First-principles data

I-42d ZnSiAs2(110) on I-42d MgSiAs2(110) was studied in r2SCAN+rVV10 with dielectric-dependent hybrid r2SCAN band edges (remark: this method missed its lab check), where its VBO (film relative to the substrate) equals 0.47 eV and its CBO (film relative to the substrate) equals 0.27 eV.

Within r2SCAN+rVV10, I-42d AgGaS2(101) on I-42d MgGeP2(101), fit 2 (remark: this method missed its lab check) is found to have a VBO (film relative to the substrate) of -0.27 eV and a CBO (film relative to the substrate) of -0.37 eV.

Within r2SCAN+rVV10, CuInSe2 (110) on top of AlInP2 (112) [zincblende (110)], fit 2 (remark: not checked against measurements) is found to have a VBO (film relative to the substrate) of 0.65 eV and a CBO (film relative to the substrate) of -1.13 eV.

LaCrO3 (110) on top of Ta2O5 (100) was studied in r2SCAN+rVV10 with HSE06 band edges, where its VBO (film relative to the substrate) equals 0.79 eV and its CBO (film relative to the substrate) equals 0.51 eV.

Within r2SCAN+rVV10 with HSE06 band edges, AlGaN2 (010) [wurtzite (10-10)] on top of InTaO4 (010) is found to have a VBO (film relative to the substrate) of 1.56 eV and a CBO (film relative to the substrate) of 0.59 eV.

Within r2SCAN+rVV10 with HSE06 band edges, F-43m CdS(110) on Immm Sr2PdO3(001) is found to have a VBO (film relative to the substrate) of -0.70 eV and a CBO (film relative to the substrate) of -0.62 eV.

CdTe (111)B on top of Mg4Ta2O9 (0001) was studied in r2SCAN+rVV10 with HSE06 band edges, where its VBO (film relative to the substrate) equals 2.07 eV and its CBO (film relative to the substrate) equals -2.53 eV.

Within r2SCAN+rVV10 with HSE06 band edges, CdTe (110) on top of Sr3Ti2O7 (001) is found to have a VBO (film relative to the substrate) of 1.46 eV and a CBO (film relative to the substrate) of -0.70 eV.

CuAlS2 (101) on top of AlInP2 (100) [zincblende (110)] was studied in r2SCAN+rVV10 with HSE06 band edges, where its VBO (film relative to the substrate) equals -0.27 eV and its CBO (film relative to the substrate) equals 0.68 eV.

I-42m Cu2CdGeTe4(001) on Pm-3m SrZrO3(100) was studied in r2SCAN+rVV10 with HSE06 band edges, where its VBO (film relative to the substrate) equals 1.80 eV and its CBO (film relative to the substrate) equals -2.53 eV.

Within r2SCAN+rVV10 with HSE06 band edges, MgF2 (110) on top of NaRhO2 (10-14) is found to have a VBO (film relative to the substrate) of -4.87 eV and a CBO (film relative to the substrate) of 1.51 eV.

Within r2SCAN+rVV10 with dielectric-dependent hybrid r2SCAN band edges, I-42d MgGeAs2(110) on I-42d CdGeAs2(110) (remark: not checked against measurements) is found to have a VBO (film relative to the substrate) of -0.41 eV and a CBO (film relative to the substrate) of 0.82 eV.